Computed values

Q: What does LDA give for tetragonal MnCoTiSi$_2$ [I-4m2, no. 119]?
A: The μ$_{orb}$ of the most magnetic element is 0.028 μ_B, the ν$_{VRH}$ is 0.355, the polycrystalline P-wave velocity is 6.952 km/s, the polycrystalline transverse sound velocity is 3.299 km/s and the θ$_D$^el is 475.4 K.

Q: What does MACE-MPA-0+D3(BJ) (machine-learned potential) give for rhombohedral In$_5$Ga$_2$PSb$_6$ [R3m, no. 160]?
A: The average volume per atom is 31.6 Å3/atom.

Q: What does PBEsol give for tetragonal Hf$_5$Te$_4$ [I4/m, no. 87] (+0.5% (001) biaxial strain)?
A: The theoretical bandgap energy is 0.00 eV.

Q: What does SevenNet-0 (machine-learned potential) give for monoclinic RuIrNi$_3$Al$_5$ [Cm, no. 8] (remark: without LO-TO splitting)?
A: The maximum zone-center phonon frequency (no LO-TO splitting) is 338 cm⁻¹.